Computed values

NiPdSi₂ (Pmc2₁, No. 26) was studied in r2SCAN meta-GGA, where its shear modulus equals 77 GPa and its Young's modulus equals 201 GPa.
Sr2WO5 (P212121) (temperature: 300) was studied in Boltzmann equation in r2SCAN+U, where its mean lattice thermal conductivity in r2SCAN+U at 300 K equals 1.09 W/(m K), its lattice thermal conductivity in its worst direction at 300 K by the Boltzmann equation in r2SCAN+U equals 0.85 W/(m K), its ratio of the best direction's lattice thermal conductivity to the worst's at 300 K by the Boltzmann equation in r2SCAN+U equals 1.73, its mean width of the phonons, as a share of their frequency, in r2SCAN+U at 300 K equals 6.7 % and its share of the lattice thermal conductivity that is tunnelling between modes at 300 K by the Boltzmann equation in r2SCAN+U equals 54.78 %.
TlTiVO₅ (P2₁2₁2₁, No. 19) was studied in r2SCAN+U, where its bulk modulus equals 67 GPa.
Within r2SCAN meta-GGA, Gd₂AlSbO₇ (Imma, No. 74) is found to have a density of 7.24 g/cm³, an energy above competing phases of 10 meV/atom and a cohesive energy of 6.12 eV/atom.
TmH₂ (thulium dihydride) (Fm-3m, No. 225) (wavelength: 555, thickness: 200) was studied in PBEsol, from the optical spectrum, where its plasma energy of the free electrons equals 4.98 eV.
Within Boltzmann equation in PET-MAD, on a structure that the potential relaxed and DFT didn't, NaGaO₂ (sodium metagallate) (R-3m, No. 166) (temperature: 300) is found to have a share of the lattice thermal conductivity that is tunnelling between modes at 300 K by the Boltzmann equation in a learned potential of 2.02 %, a share of the heat-carrying phonons' scattering that is by four-phonon collisions at 300 K by the Boltzmann equation in a learned potential of 5.5 %, a free path beyond which half of the heat is carried at 300 K by the Boltzmann equation in a learned potential of 21.4 nm, a lattice thermal conductivity along a at 300 K by the Boltzmann equation in a learned potential of 14.79 W/(m K), a lattice thermal conductivity along b at 300 K by the Boltzmann equation in a learned potential of 14.79 W/(m K) and a lattice thermal conductivity along c at 300 K by the Boltzmann equation in a learned potential of 7.97 W/(m K).
Within r2SCAN+rVV10, AlGe₂Si₂As (Pmn2₁, No. 31) is found to have a volume of 21.7 Å³/atom.
Within phonons alone in r2SCAN, at 300 K, Y₄Al₂O (I4/mmm, No. 139) is found to have a mean free path of electrons at 300 K in r2SCAN, with any correction for spin-orbit coupling of 6.5 nm and a phonon-limited resistivity at 300 K in r2SCAN, with any correction for spin-orbit coupling of 112.04 μΩ cm.
The (0001) surface of InGaS2 (R3m) was studied in r2SCAN meta-GGA, where its surface energy equals 0.03 J/m2.
V₂Mn₅Co₂Ga₃ (110) (Immm, No. 71) was studied in r2SCAN meta-GGA, where its surface energy equals 1.97 J/m2.
ZnTiMoO6 (P3) was studied in r2SCANh, of the electrons alone, at long wavelengths, where its birefringence equals 0.410 and its refractive index equals 2.248.
Zn2Ge3O8 (P4332) was studied in HSE06 hybrid DFT, where its calculated least direct gap equals 4.63 eV.